compound; symmetry; method; remark; daylight transmittance of a 10 nm film of the metal from dynamical mean-field theory [%]; paramagnetic gap from the DMFT optics calculation [eV]; optical spectral weight ratio SW_DMFT/SW_band (0.5 eV cutoff) [%]; α(5000 nm) from DMFT [per μm]; reflectivity at 5000 nm (DMFT) [%]; flat-surface solar absorptivity calculated by DMFT [%]
MnNi2; I41/amd; r²SCAN+DMFT at 600 K with a fixed double counting; -; 21; 0.0; 60; 30.4; 85; 31.9
NdCo2AsN; Cmcm; r²SCAN+DMFT at 600 K with no U on the anions and a fixed double counting; 4f levels left out; 35; 0.0; 89; 26.1; 84; 45.1
L12 FeNi3; -; r²SCAN+DMFT at 600 K with a fixed double counting; -; 25; 0.0; 53; 32.0; 85; 29
orthorhombic Mn3Al4; Immm; r²SCAN+DMFT at 600 K with a fixed double counting; -; 20; 0.0; 104; 21.4; 79; 43.2
orthorhombic Mn3Co; Cmcm; r²SCAN+DMFT at 600 K with a fixed double counting; -; 18; 0.0; 62; 31.0; 85; 31.2
Fe6GaAl5; Cmmm; r²SCAN+DMFT at 600 K with a fixed double counting; -; 30; 0.0; 53; 31.2; 86; 44
Co3GaAl3; R-3m; r²SCAN+DMFT at 600 K with a fixed double counting; -; 45; 0.0; 99; 35.5; 89; 44.3
tetragonal RbLaFe4As4; P4/mmm; r²SCAN+DMFT at 600 K with no U on the anions and a fixed double counting; -; 41; 0.0; 99; 16.9; 74; 52.7
trigonal Mn4Fe2Ga3; P-3m1; r²SCAN+DMFT at 600 K with a fixed double counting; -; 23; 0.0; 62; 22.2; 80; 43.1
cubic Nb2Co21B6; Fm-3m; r²SCAN+DMFT at 600 K with a fixed double counting; -; 19; 0.0; 89; 32.3; 86; 38.1
tetragonal GdFe4Ga8; I4/mmm; r²SCAN+DMFT at 600 K with a fixed double counting; -; 19; 0.0; 73; 28.4; 84; 44.1
hexagonal Y3Co13B2; P6/mmm; r²SCAN+DMFT at 600 K with a fixed double counting; -; 24; 0.0; 87; 32.5; 86; 36
orthorhombic Mn5Co6Si; Immm; r²SCAN+DMFT at 600 K with a fixed double counting; -; 17; 0.0; 40; 24.2; 81; 34.7
orthorhombic Mn2Rh; Cmcm; r²SCAN+DMFT at 600 K with a fixed double counting; -; 15; 0.0; 41; 28.2; 84; 31.1
Fe6Ge2B; P-62m; r²SCAN+DMFT at 600 K with a fixed double counting; -; 28; 0.0; 72; 28.3; 84; 42.9
trigonal MnCo3Ge2; P-3m1; r²SCAN+DMFT at 600 K with a fixed double counting; -; 24; 0.0; 61; 25.5; 83; 43.4